crystal & case & theory & remark & result \\
\hline
elementary step CCHCHC* → CHCHC* + C* over Ir(111) in the presence of 3.9 preadsorbed O* per nm² & A = 1.03 nm² & r2SCAN+rVV10//rev-vdW-DF2 & not checked against measurements & ΔE_rxn (species adsorbed separately) 0.76 eV \\
reaction Cu(P(CH3)3)(Cp)* → Cu(Cp)* + P(CH3)3* on Al-terminated θ-CuAl2(001) & - & rev-vdW-DF2 & this method puts whole depositions too far uphill & ΔE_rxn (species adsorbed separately) -0.46 eV \\
the reaction Mo((CH3)3CN)2(N(CH3)2)(NH3)* → Mo((CH3)3CN)2(N(CH3)2)* + NH3* on Mo/N-terminated β-Mo2N(001) & - & rev-vdW-DF2 & this method puts whole depositions too far uphill; the program warned about an electronic state & ΔE_rxn (species adsorbed separately) -0.64 eV \\
C₂H₂* dissociation to 2 CH* on the Al termination of Al₃Ta(110) & - & r2SCAN+rVV10//rev-vdW-DF2 & not checked against measurements & ΔE_rxn (species adsorbed separately) 0.20 eV \\
(0001) surface of β-Si₃N₄ with 6.0 OH and 6.0 NH groups per square nanometre & reaction O-H* + HfCp2Me2 → O-Hf(C5H5)2Me* + CH4 (HfCp2Me2 = bis(cyclopentadienyl)dimethylhafnium), supercell area of 1.50 nm² & ωB97M-V//r2SCAN+rVV10 & not checked against measurements; the slab has a lower form & ΔE_rxn (separated reactants → adsorbed products) -2.77 eV; ΔE, separated reactants → separated products -2.55 eV; desorption energy of the gaseous by-product 0.22 eV \\
reaction SiH3N(CH3)2* → N(CH3)2* + SiH3* on Si/Ti-terminated C54-TiSi2(131) (axes a < b < c) & - & RPBE//rev-vdW-DF2 & not checked against measurements & ΔE_rxn (species adsorbed separately) -0.73 eV \\
bare W(110) & reaction C4H11OSi* → CH3* + C3H8OSi* at a full inhibitor layer of methoxytrimethylsilane (bound by SiMe3(OMe) → SiC4H11O* + ½ H2; 2.7 per nm²), 1.48 nm² cell & optB88-vdW//r2SCAN+rVV10 & r2SCAN+rVV10 missed its lab check on layers' densities and losses; a product that is written as adsorbed lies loose; other bonds change too; some of the layer's molecules broke further as it was packed; the products may lie far above their lowest places & E_rxn, adsorbed final state 0.36 eV \\
a-SiCN:H with 39 at.% H (modeled as Si₃₆N₂₂C₂₈H₅₄) & reaction Si-C + HF → Si-F + H-C of one molecule with one Si-C bond, at one 1.92 Å Si–C linkage selected for a low-energy saddle point, target Si bonded to 2 N and 2 C, leaving C to 1 H and 3 Si, with Si–C–X angles of 93°, 102° and 146° & rev-vdW-DF2 on r2SCAN+rVV10 geometries & the same calculation in r2SCAN+rVV10 missed its lab check on reaction energies; the glass is a bond-switching model & E(product) − E(empty glass) − E(free molecule) -1.46 eV \\
Si(110):H (1 H per top Si) & etch step (*Si)(*SiH)2SiF + F2(g) → (*Si)(*SiH)SiF2 + *SiHF (F2 breaking the Si-Si chain bond), in-plane cell area of 1.25 nm² & HSE06-D3(BJ)//r2SCAN+rVV10 with a ωB97M-V cluster correction & not checked against measurements; the molecule's second half may instead land elsewhere or escape & energy of reaction (infinitely separated reactants to product) -7.20 eV \\
the reaction Al(C2H5)(acac)* → Al(C2H5)* + acac* on Al/Co-terminated CoAl(110) & acac: acetylacetonate & optB88-vdW//rev-vdW-DF2 & this method puts whole depositions too far uphill; the program warned about an electronic state & ΔE_rxn (species adsorbed separately) 0.66 eV \\
amorphous HfO₂ with 6.7 OH per 100 Å² of surface & reaction O-H* + Hf(NMe2)4 → O-Hf(NMe2)3* + HNMe2 (Hf(NMe2)4 = tetrakis(dimethylamido)hafnium) at a full inhibitor layer of hexamethyldisilazane (bound by SiMe3(NHSiMe3) + H* → SiC3H9* + SiC3H11N; 2.5 per nm²), less one molecule per cell,, supercell area of 1.19 nm² & optB88-vdW//r2SCAN+rVV10 & not checked against measurements; one patch of a glass that a learned potential made & ΔE_rxn (separated reactants → adsorbed products) -1.58 eV \\
elementary step CH₂C(OH)CHCO* + * → CH₂C(O)CHCO* + H* on Ru(0001) & - & r2SCAN+rVV10//rev-vdW-DF2 & not checked against measurements & ΔE_rxn (species adsorbed separately) -0.61 eV \\
bare α-Al₂O₃(11̄02) slab & etch step HF(g) → F (on 1 Al) + H (on 1 O) (HF splitting its H-F bond, starting over Al and O), in-plane cell area of 1.22 nm² & rev-vdW-DF2//r2SCAN+rVV10 & not checked against measurements & energy of reaction (infinitely separated reactants to product) -2.10 eV \\
reaction Rh(CH2CHCHCH2)(Cp)* → Rh(Cp)* + CH2CHCHCH2* on Rh(211) & - & optB88-vdW//rev-vdW-DF2 & this method puts whole depositions too far uphill & ΔE_rxn (species adsorbed separately) -1.37 eV \\
amorphous SiO₂ with 4.1 OH per 100 Å² of surface & reaction [C11H19O2]* + RuO4 → [C11H19O2]O2RuO2* at a full inhibitor layer of 2,2,6,6-tetramethyl-3,5-heptanedione (enol) (bound by Hthd + OH* → C11H19O2* + H2O; 1.4 per nm²), less one molecule per cell,, supercell area of 1.45 nm² & HSE06-D3(BJ)//r2SCAN+rVV10 & not checked against measurements; one patch of a glass that a learned potential made; other bonds change too; the slab has a lower form & ΔE_rxn (separated reactants → adsorbed products) -2.18 eV \\
α-AlF3(01-12) at its fivefold site & ligand transfer F* + GeCl4 → Cl* + GeFCl3, which hands Cl to a top Al atom (originally bonded to 5 F), 1.92 nm² cell & rev-vdW-DF2//r2SCAN+rVV10 & not checked against measurements; the ligand ends on another atom & E_rxn, isolated reactants to isolated products 0.46 eV; product desorption energy 0.57 eV \\
cyclo[C(CH₂CH₃)(SiH₂)CHCHCHCH]* → EtCp* + SiH₂* on Si-terminated CoSi₂(111) & - & r2SCAN+rVV10//rev-vdW-DF2 & not checked against measurements & ΔE_rxn (species adsorbed separately) -0.48 eV \\
CH₃CH₂CH₃* dissociation to CH₃CH₂CH₂* + H* on the (110) face of the γ phase of TiAl, Al-terminated & - & optB88-vdW//rev-vdW-DF2 & not checked against measurements & ΔE_rxn (species adsorbed separately) 0.19 eV \\
hydroxylated (1̄11) surface of monoclinic ZrO₂, with 4.5 bridging OH groups per nm² & reaction O-H* + HfCl4 → O-HfCl3* + HCl at a full inhibitor layer of butanethiol (bound by BuSH + OH* → C4H9S* + H2O; 3.0 per nm²), less one molecule per cell,, supercell area of 1.33 nm² & rev-vdW-DF2//r2SCAN+rVV10 & not checked against measurements & ΔE, separated reactants → separated products -1.04 eV \\
SiH₃OC(CH₃)(CHC(CH₃)(O))* → acac* + SiH₃* on Mo(321) & acac: acetylacetonate & rev-vdW-DF2 & not checked against measurements; a lower, chelated state may have been missed & ΔE_rxn (species adsorbed separately) -1.46 eV \\
decomposition of adsorbed SiHN(C(CH₃)(NCH₃))(CH₃) to adsorbed SiN(C(CH₃)(NCH₃))(CH₃) and adsorbed H over the Ru/Si-terminated (110) surface of RuSi in the CsCl structure & - & r2SCAN+rVV10//rev-vdW-DF2 & not checked against measurements & ΔE_rxn (species adsorbed separately) 0.35 eV \\
the reaction SiH(CH3)2* → SiHCH3* + CH3* on Cu(111) & - & optB88-vdW//rev-vdW-DF2 & not checked against measurements & ΔE_rxn (species adsorbed separately) 0.99 eV \\
the reaction CH3C* → CH2C* + H* on Ni/Si-terminated NiSi(111) & - & optB88-vdW//rev-vdW-DF2 & not checked against measurements & ΔE_rxn (species adsorbed separately) -0.26 eV \\
SiOCN glass (H atomic fraction 11%, model stoichiometry Si₄₀O₄₀N₁₈C₁₀H₁₄) & reaction Si-N + HF → Si-F + H-N of one molecule with one Si-N bond, for one typical Si–N bond of length 1.72 Å, Si bound to 2 O and 2 N, departing N bound to 3 Si, Si–N–Si angles of 118° and 118° to this bond & r2SCAN on r2SCAN+rVV10 geometries & the same calculation in r2SCAN+rVV10 missed its lab check on reaction energies; the glass is a bond-switching model; the attacked bond doesn't fully break & E(product) − E(empty glass) − E(free molecule) 0.89 eV \\